First-principles data

| Crystal | Symmetry | Functional | Calculated Eg [eV] |
|---|---|---|---|
| VCo2Sn | Fm-3m | GGA-PBE | 0.00 |